Simulation summary

- anatase TiO2 (I41/amd), (110) surface, 6.7 Å film: HSE06 ionization potential (IP) 7.52 eV [measured: TiO2 (anatase, I41/amd): ionisation energy 7.3 eV (valence band maximum relative to vacuum)]
- GeSc2Se2Te2(100) (Imm2), thickness t = 8.5 Å: optB88-vdW specific surface energy 0.39 J m⁻²
- h-GaTe, two-dimensional (2D) nanosheet, thickness of 3 layers: PBE+D3(BJ) ionization potential (IP) 4.70 eV [measured: GaTe (C2/m): ionisation energy 4.95 eV]
- Ba2O6PbSn (C2/m), V_{Ba} (q = 0), calculated in a cell of 30 atoms: r2SCAN net magnetic moment of the simulation cell (spin only) 2 μ_B, largest single-site spin moment (m_max) 0.168 μ_B